DFT results

| compound | symmetry | system | theory | remark | result |
|---|---|---|---|---|---|
| Hacac* on Ir(111) | - | Hacac: acetylacetone (enol) | r2SCAN+rVV10//rev-vdW-DF2 | the same calculation in rev-vdW-DF2 missed its lab check | adsorption energy (negative if bound) -1.98 eV; formation energy (against CH4(g), H2O(g) and H2(g)) 4.04 eV |
| CaF2 | Fm-3m | vacancy of Ca next to a vacancy of F, in its lowest form at each charge | DD-r2SCAN | the supercell may bias an open shell's anisotropy; not checked against measurements | slope of the formation energy with tensile biaxial strain in the (001) plane (charge 0, minimum over orientations) -64 meV/%; slope of the formation energy with tensile biaxial strain in the (001) plane (charge 0, maximum over orientations) -42 meV/%; slope of the formation energy with tensile strain under uniaxial stress along [110] (charge 0, minimum over orientations) -40 meV/%; slope of the formation energy with tensile strain under uniaxial stress along [110] (charge 0, maximum over orientations) 9 meV/% |
| the gas-phase reaction Al(CH3)Br2 → Al(CH3)Br + Br | - | - | r2SCAN+rVV10//PBE0-D3(BJ) | not checked against measurements | reaction enthalpy at 298 K 418.9 kJ/mol |
| pristine bixbyite-type In$_2$O$_3$(111) | - | surface In atom (bonded to 5 O, and to O of the adsorbate; 1.3 Å below the adsorbate-free surface's top heavy atom; one of 2 alike) beside reacted MoO2Cl2 (split into ClMoO2 (on In and O) and Cl (on In)), coverage 0.56 × 10¹⁴ cm⁻² | PBEsol ΔSCF on r2SCAN+rVV10 geometries | its lab check passed, but had no case like this; its calibration, in a metal, may not carry over; other products may be lower | core-level In 3d5/2 binding energy (from the vacuum level of the adsorbate-free surface, calibrated to one measured line) 449.42 eV |